## LaPt2Ge2 (lanthanum platinum germanide) in I4/mmm, at 8 GPa
RPBE results
DOS within ~0.2 eV of E_F: 0.600 states/eV per atom